Calculated properties

Within MS0, MoRh in P4/mmm is found to have a density of states N(E) averaged over approximately EF ± 0.2 eV of 0.480 states/eV per atom and an average Fermi velocity of 7.630 10⁵ m/s.
A (110) slab of PtRhGe in F-43m (thickness t = 10.1 Å) was studied in DFT-r2SCAN, where its vacuum work function equals 4.89 eV.
A neutral Te vacancy (next to 5 Ag and 1 Sb) in Ag3SbTe4 in C2/m (24-atom cell, from the pure elements) was studied in DFT-PBEsol, where its ΔEf equals 1.07 eV.
Within rVV10, Al substituting for Zn in Mg5AgZn2 in Fmmm (1 in 8) (remark: doubtful: it includes the strain energy of another functional's geometry) is found to have a substitution energy of 0.51 eV.
Y2LuScO6 in P-6m2 was studied in r2SCAN+D3(BJ)-ATM, where its harmonic average of the effective mass of holes over crystal directions equals 1.156 m0.
Within SevenNet-l3i5 (machine-learned potential), CdPb3SeTe3 in Cm is found to have a frequency of the lowest Γ-point optical mode (negative values denote imaginary frequencies) of 28.50 cm⁻¹.
Within DFT-r2SCAN, a (11-20) slab of Pd3Co5 in P3m1 (thickness t = 5.2 Å) is found to have a magnetization M of 1.35 μ_B/atom.
The (10-10) surface of Y3PdIn2Al3 in P-62m (18.5 Å film) was studied in HISS, where its density of states N(E) averaged over approximately EF ± 0.2 eV equals 0.377 states/eV per atom.
Within DFT-PBEsol, Ga6AuCu5Mn6 in C2/m (near pair) is found to have a density of states N(E) averaged over approximately EF ± 0.4 eV of 0.579 states/eV per atom, a spin polarization around the Fermi energy of -31.70 %, a total spin moment per cell of 35.3 μ_B, a maximum site-projected spin moment of 3.096 μ_B and an E_int of the pair (< 0 for attraction) of -0.077 eV.
FeYbGe in C2/m was studied in DFT-HSE06, where its density of states N(E) averaged over approximately EF ± 0.2 eV equals 0.404 states/eV per atom, its spin polarization around the Fermi energy equals 3.75 % and its maximum site-projected spin moment equals 2.876 μ_B.
Neutral silver on the chromium site in CrAgRb2Cl6 in Fm-3m (calculated in a cell of 40 atoms) was studied in DD-r2SCANH (remark: doubtful), where its total spin moment per cell equals 11 μ_B.
Within mBEEF, Ag substituting for Cd in Cd2SnSiAs4 in I-42m (1 in 8) is found to have a density of states N(E) averaged over approximately EF ± 0.4 eV of 0.192 states/eV per atom.
Within DFT-PBEsol, Cu2ScMg in Fm-3m is found to have an average volume per atom of 15.7 Å^3/atom.
I substituting for Se (site 2 of 2) in Y8GaSe4S3 in R-3m (1 in 8) was studied in DFT (LDA), where its density of states N(E) averaged over approximately EF ± 0.4 eV equals 0.380 states/eV per atom.
Within DFT-r2SCAN, a (11-20) slab of GaNiV in P63/mmc (thickness t = 4.1 Å) is found to have a vacuum work function of 4.92 eV.
A neutral zinc vacancy (site 1 of 4) in Zn8ScMg3 in P3m1 (calculated in a cell of 36 atoms) was studied in DFT-r2SCAN, where its density of states N(E) averaged over approximately EF ± 0.4 eV equals 0.325 states/eV per atom.